Simulation summary

Compound, Symmetry, System, Theory, Remark, Result
the reaction Mo(NH3)F2* → Mo(NH2)F2* + H* on Mo/N-terminated β-Mo2N(001), -, -, harmonic transition-state theory on optB88-vdW//rev-vdW-DF2, the same calculation in rev-vdW-DF2 missed its lab check on barriers, "log10 of the forward rate constant in s⁻¹ (200 °C) 2.6; log10 of the forward rate constant in s⁻¹ (300 °C) 4.3; log10 of the forward rate constant in s⁻¹ (400 °C) 5.5; log10 of the backward rate constant in s⁻¹ (300 °C, per site at unit coverages) -0.4"
tetragonal perovskite BaTiO3, -, Zn_Ti, DFT (r2SCAN), the perfect host is probably unstable at 0 K, "distance from the Zn atom to its nearest neighbour, O (charge 0) 1.90 Å; displacement of the Zn atom from the lattice site (charge 0) 0.36 Å; distance from the Zn atom to its nearest neighbour, O (charge -1) 2.06 Å; displacement of the Zn atom from the lattice site (charge -1) 0.06 Å"
Mo in place of one Si atom 2.7 Å below the Si-terminated hexagonal MoSi2(10-11) surface, -, -, r²SCAN+rVV10 on rescaled rev-vdW-DF2 geometries, the same calculation in rev-vdW-DF2 missed its lab check on pure metals, "substitution energy (Mo taken from solid Mo, Si returned to solid Si) 1.86 eV; segregation energy (from the like site 4.5 Å deep, negative if this site is favored) -0.57 eV"
a free-standing (010) film of 8 cation layers cut from polar orthorhombic (Pca21) Hf0.5Zr0.5O2, -, "polar axis c, Hf and Zr in alternate planes, in-plane lattice relaxed, with areas as cut, bare", HSE06 on r²SCAN+rVV10 geometries, this method missed its lab check; the k-mesh can miss a band edge, "ionisation energy (from the bulk band edge, mean of both faces) 8.49 eV"
tausonite (SrTiO3), -, Ru_Ti, hybrid DFT (HSE06), -, zero phonon line (hole capture at charge 0) 1.95 eV; relaxation energy (hole capture at charge 0) 0.85 eV; mean phonon energy (hole capture at charge 0) 85 meV; lower bound on the Huang Rhys factor (hole capture at charge 0) 10.0; classical barrier to nonradiative capture (hole capture at charge 0) 0.36 eV; emission peak if radiative (hole capture at charge 0) 1.10 eV
Ni2Al3, P-3m1, "randomly distributed Ni_Al substitutional defects, defect-to-lattice-site ratio 3.0:100, corresponding to 5% of the aluminum positions", LDA on PBEsol geometries, -, density of states at the Fermi level 0.35 states/(eV atom)
"Rh thermal ALD on Rh(111) with Rh(acac)3 as precursor, O2 as first co-reactant and CH3OH as second co-reactant", -, "doses: 10 Pa for 2 s then 100 Pa for 10 s then 100 Pa for 10 s, with 5 s purges, acac: acetylacetonate", a mean-field microkinetic model on optB88-vdW//rev-vdW-DF2 (worse than guessing on published processes), "this model missed its lab check; the model has no sink for the precursor's carbon, so any that stays limits growth; no growth of Rh, with solid C favoured; that may be false, as this functional puts deposition too far uphill", net Rh growth per cycle (100 °C) 0.030 atoms/nm²
rutile TiO2, -, "(101) film clamped to the lattice of IrO2, space group P21/c", G0W0@PBEsol on r²SCAN+rVV10 geometries, not checked against measurements, computed band gap 3.54 eV